Computed values

compound	symmetry	system	functional	volume [A^3/atom]
HfNi2Si2	No. 139	under biaxial strain of +1.6% in the (001) plane	PET-OMat-S (machine-learned potential)	13.7